DFT results

Q: What does r2SCAN give for an H atom (neighbours Zn at 1.69 Å (which has 4 O), In at 1.78 Å (4 O); nearest O at 2.60 and 2.62 Å) at an O vacancy holding one H (charge 0; as H on metal; the missing O was bonded to 2 In, 1 Ga and 1 Zn; nearest metals In at 2.1 Å, Zn at 2.2 Å, In at 2.3 Å, Ga at 3.2 Å and Ga at 3.4 Å) in a-InGaZnO4 model prepared by cooling at 270 K/ps (remark: a learned potential made the glass; it may ionize in a larger cell; this form is never the stable one in HSE06)?
A: The s-orbital spin population in the atom's PAW sphere is 0.013 electrons.